First-principles data

compound; symmetry; system; theory; remark; result
wurtzite GaN; P63mc; As incorporated on the N sublattice neighboring Al incorporated on the Ga sublattice (As_N–Al_Ga); hybrid DFT (HSE06); shallow levels aren't counted; "highest stable charge state 2 e; min. stable charge state 0 e"
monoclinic Ga2O3; -; Sn incorporated on the Ga sublattice neighboring Mg incorporated on the Ga sublattice (Sn_Ga–Mg_Ga); hybrid DFT (HSE06); shallow levels aren't counted; "highest stable charge state 1 e; min. stable charge state 0 e"
2H-AlN; -; N vacancy neighboring Ga incorporated on the Al sublattice (V_N–Ga_Al); hybrid DFT (HSE06); shallow levels aren't counted; "highest stable charge state 3 e; min. stable charge state -2 e"
diamond cubic Si; -; In on a lattice site neighboring Ge on a lattice site (In_Si–Ge_Si); hybrid DFT (HSE06); "Ge_Si–In_Si(0) may not be converged; shallow levels aren't counted"; highest stable charge state 0 e
rutile GeO2; P42/mnm; O vacancy neighboring F incorporated on the O sublattice (V_O–F_O); hybrid DFT (HSE06); shallow levels aren't counted; "highest stable charge state 3 e; min. stable charge state 0 e"
baddeleyite (ZrO2); -; Ga incorporated on the Zr sublattice neighboring F incorporated on the O sublattice (Ga_Zr–F_O); hybrid DFT (HSE06); "the host may rearrange around F_O–Ga_Zr(+2); shallow levels aren't counted"; highest stable charge state 2 e
4H-SiC; -; Sc incorporated on the Si sublattice neighboring Sc incorporated on the Si sublattice (Sc_Si–Sc_Si); hybrid DFT (HSE06); shallow levels aren't counted; "highest stable charge state 0 e; min. stable charge state -2 e"
low quartz (SiO2); -; interstitial Li neighboring C incorporated on the Si sublattice (Li_i–C_Si); hybrid DFT (HSE06); "C_Si–Li_i can rearrange into a lower defect; shallow levels aren't counted"; "highest stable charge state 1 e; min. stable charge state -1 e"
HfSiO4; I41/amd; Al on Si's site next to Ti on Hf's site; hybrid DFT (HSE06); shallow levels aren't counted; "highest stable charge state 2 e; min. stable charge state -3 e"
θ-Al2O3; -; oxygen–aluminum divacancy (V_O–V_Al); hybrid DFT (HSE06); shallow levels aren't counted; "highest stable charge state 2 e; min. stable charge state -3 e"